First-principles data

HSE06 gives the (010) surface of W4Mo2C3 in Cm (4.5 Å film) a computed band gap E_g of 0.00 eV.